Simulation summary

Task: estimate the r2SCAN on HSE06 geometries result for a $\mathrm{N_{O}}$ center in bixbyite In$_2$O$_3$ (Ia-3) (charge +3, spin 1, about C1 symmetry, nucleus: In with 5 O at 2.06 to 2.37 Å and 1 N at 2.32 Å, 2.32 Å from the atom with the most spin) (remark: the isotropic part lacks core polarization).
Answer: Fermi contact hyperfine parameter a of ¹¹⁵In -35.2 MHz and axial hyperfine parameter b for indium-115 (with A∥ = a + 2b) 5.14 MHz

Task: estimate the HSE06 result for the $\mathrm{Li_{Zn}}$–$\mathrm{Si_{Ga}}$ complex in ZnGaInO$_4$ (P2/m) (Ga and Zn ordered in rows, charge +1, spin 1/2, about C1 symmetry, nucleus: In with 6 O at 2.15 to 2.25 Å, 3.11 Å from the atom with the most spin) (remark: the isotropic part lacks core polarization).
Answer: Fermi contact hyperfine parameter a of ¹¹⁵In -14.8 MHz and axial hyperfine parameter b for indium-115 (with A∥ = a + 2b) -0.54 MHz